First-principles data

Formula; Theory; Remark; Single-path rate of place exchange between adatom and surface atom at 25 °C [s⁻¹]; Single-path rate of place exchange between adatom and surface atom at 100 °C [s⁻¹]; Single-path rate of place exchange between adatom and surface atom at 250 °C [s⁻¹]; Single-path rate of place exchange between adatom and surface atom at 400 °C [s⁻¹]
single Ru adatom on Cu(100) covered by one pseudomorphic Ni layer; transition-state theory on RPBE with PBEsol's prefactor; "not checked against measurements; the adatom is metastable, as it's lower once it enters or rearranges the surface; the added element's arrangement is assumed; the prefactor is assumed, and may be tenfold off"; 130000; 4e+06; 2e+08; 1.8e+09